monoclinic Fe(NH$_{3}$)$_{2}$C$_{2}$O$_{4}$ (C2/c) / r2SCAN+U+rVV10 shifted to the HSE06 gap / n(589 nm) at 26° from the a axis 1.53 / refractive index at 589 nm for light polarized along b 1.63 / refractive index (589 nm, 12° from c) 1.71
monoclinic KRaSiO$_{3}$(OH) (P2$_{1}$) / r2SCAN shifted to the HSE06 gap / index of refraction at 589 nm for light polarized perpendicular to the ab-plane 1.64 / refractive index at 589 nm for light polarized along b 1.65 / a-axis refractive index at 589 nm 1.65
trigonal NaBiMgCl$_{6}$ (P$\bar{3}$1c) / r2SCAN shifted to the HSE06 gap + spin-orbit coupling / n(E ⊥ c) at 589 nm 2.01 / real part of the refractive index for E ∥ c at 589 nm 1.94
Cs2HgGeTe4 (I-42m) / r2SCAN+rVV10 shifted to the HSE06 gap / n(E ⊥ c) at 589 nm 3.10 / real part of the refractive index for E ∥ c at 589 nm 3.56
triclinic Hf$_{2}$ON$_{2}$ (P1) / r2SCAN shifted to the HSE06 gap / refractive index (589 nm, 6° from c) 2.53 / n(589 nm) at 13° from the a axis 2.67 / RI (λ = 589 nm, close to the ac-plane normal) 2.70
orthorhombic Ca$_{2}$MnO$_{4}$ (Pbam) / r2SCAN+U shifted to the HSE06 gap / a-axis refractive index at 589 nm 2.19 / refractive index at 589 nm for light polarized along b 2.18 / real part of the refractive index for E ∥ c at 589 nm 2.42
orthorhombic K$_{2}$NiVS$_{4}$ (Fddd) / r2SCAN shifted to the HSE06 gap / a-axis refractive index at 589 nm 2.98 / refractive index at 589 nm for light polarized along b 2.88 / real part of the refractive index for E ∥ c at 589 nm 2.28
CaMgZn2H8 (P-3) / r2SCAN shifted to the HSE06 gap / n(E ⊥ c) at 589 nm 2.02 / real part of the refractive index for E ∥ c at 589 nm 1.98
La3B2N5 (P21/c) / r2SCAN shifted to the HSE06 gap / refractive index (589 nm, 5° from c) 2.68 / refractive index at 589 nm for light polarized along b 2.75 / refractive index at 589 nm nearly normal to the bc plane 2.77
orthorhombic SrHfF$_{6}$ (Cmme) / r2SCAN shifted to the HSE06 gap / a-axis refractive index at 589 nm 1.52 / refractive index at 589 nm for light polarized along b 1.54 / real part of the refractive index for E ∥ c at 589 nm 1.53
triclinic Am$_{4}$Zr$_{3}$O$_{12}$ (P$\bar{1}$) / r2SCAN shifted to the HSE06 gap / refractive index (589 nm, 56° from c) 2.09 / n(589 nm) at 31° from the a axis 2.17 / RI at 589 nm (vibration direction 31° from b) 2.25
monoclinic Li$_{2}$ScAsSe$_{4}$ (P2/m) / r2SCAN shifted to the HSE06 gap / refractive index at 589 nm approximately along c* 3.40 / refractive index at 589 nm for light polarized along b 4.15 / n(589 nm) at 3° from the a axis 4.31
monoclinic USb$_{2}$O$_{6}$ (C2/m) / r2SCAN+rVV10 shifted to the HSE06 gap / refractive index (589 nm, 23° from c) 2.21 / n(589 nm) at 37° from the a axis 2.30 / refractive index at 589 nm for light polarized along b 2.36
monoclinic Ba$_{2}$NpZrO$_{6}$ (C2/m) / r2SCAN shifted to the HSE06 gap / refractive index at 589 nm nearly normal to the bc plane 2.04 / RI at 589 nm (vibration direction 3° from b) 2.04 / real part of the refractive index for E ∥ c at 589 nm 2.05
monoclinic NaBiMgS$_{3}$ (P2$_{1}$/m) / r2SCAN shifted to the HSE06 gap / n(589 nm) at 18° from the a axis 2.91 / refractive index at 589 nm for light polarized along b 3.06 / refractive index (589 nm, 19° from c) 3.17
monoclinic Na$_{2}$YPuO$_{4}$ (P2/m) / r2SCAN shifted to the HSE06 gap / refractive index at 589 nm nearly normal to the bc plane 1.83 / refractive index (589 nm, 3° from c) 2.04 / refractive index at 589 nm for light polarized along b 2.11
Ba6Sc2Al4O15 (P2/c) / r2SCAN shifted to the HSE06 gap / n(589 nm) at 20° from the a axis 1.87 / refractive index at 589 nm for light polarized along b 1.89 / refractive index (589 nm, 18° from c) 1.90
Ba3Ga3NbSi2O14 (P321) / r2SCAN shifted to the HSE06 gap / n(E ⊥ c) at 589 nm 1.82 / real part of the refractive index for E ∥ c at 589 nm 1.86
monoclinic Ag$_{3}$In(AsO$_{4}$)$_{2}$ (C2/m) / r2SCAN shifted to the HSE06 gap / refractive index at 589 nm for light polarized along b 1.99 / n(589 nm) at 25° from the a axis 2.02 / refractive index (589 nm, 23° from c) 2.05
MnGeBr4 (C2/m) / r2SCAN+U+rVV10 shifted to the HSE06 gap / refractive index at 589 nm nearly normal to the bc plane 2.23 / refractive index at 589 nm for light polarized along b 2.33 / refractive index (589 nm, 5° from c) 2.36
monoclinic AgCrTeO$_{6}$ (Cc) / r2SCAN shifted to the HSE06 gap / n(589 nm) at 14° from the a axis 4.13 / refractive index at 589 nm for light polarized along b 3.04 / refractive index (589 nm, 18° from c) 4.98
RbCeTeSe (R3m) / r2SCAN+rVV10 shifted to the HSE06 gap / n(E ⊥ c) at 589 nm 2.37 / real part of the refractive index for E ∥ c at 589 nm 2.22
PdIr2S4 (Pnma) / r2SCAN shifted to the HSE06 gap / a-axis refractive index at 589 nm 4.33 / refractive index at 589 nm for light polarized along b 4.33 / real part of the refractive index for E ∥ c at 589 nm 4.65
trigonal Ce$_{2}$TeS$_{2}$ (P$\bar{3}$m1) / r2SCAN+rVV10 shifted to the HSE06 gap / n(E ⊥ c) at 589 nm 2.60 / real part of the refractive index for E ∥ c at 589 nm 2.54
LiCaMnCl5 (C2/c) / r2SCAN+U+rVV10 shifted to the HSE06 gap / n(589 nm) at 19° from the a axis 1.61 / refractive index at 589 nm for light polarized along b 1.63 / refractive index (589 nm, 11° from c) 1.64
triclinic C$_{11}$H$_{8}$BrN$_{3}$O (P$\bar{1}$) / r2SCAN+rVV10 shifted to the HSE06 gap / n(589 nm) at 21° from the a axis 1.56 / refractive index (589 nm, 35° from c) 2.05 / RI at 589 nm (vibration direction 41° from b) 2.17
C5H5O2N3 (P21/m) / r2SCAN+rVV10 shifted to the HSE06 gap / refractive index at 589 nm nearly normal to the bc plane 1.54 / refractive index (589 nm, 6° from c) 1.73 / refractive index at 589 nm for light polarized along b 1.91
Cs2NaCoH6 (P-3m1) / r2SCAN shifted to the HSE06 gap / n(E ⊥ c) at 589 nm 1.71 / real part of the refractive index for E ∥ c at 589 nm 1.69
Rb7EuFe6O2(PO4)8 (P-1) / r2SCAN+U shifted to the HSE06 gap / RI at 589 nm (vibration direction 45° from b) 1.67 / n(589 nm) at 58° from the a axis 1.68 / n(589 nm) at 37° from the a axis 1.71
rhombohedral LaAgPoS (R$\bar{3}$m) / r2SCAN+rVV10 shifted to the HSE06 gap / n(E ⊥ c) at 589 nm 3.66 / real part of the refractive index for E ∥ c at 589 nm 3.56
monoclinic Zn$_{2}$InAsO$_{6}$ (C2/c) / r2SCAN shifted to the HSE06 gap / refractive index at 589 nm nearly normal to the bc plane 1.96 / refractive index at 589 nm for light polarized along b 2.00 / refractive index (589 nm, 3° from c) 2.00
Ag2Ni3Cl8 (C2/m) / r2SCAN+U shifted to the HSE06 gap / refractive index at 589 nm for light polarized along b 1.95 / index of refraction at 589 nm for light polarized perpendicular to the ab-plane 1.97 / a-axis refractive index at 589 nm 1.97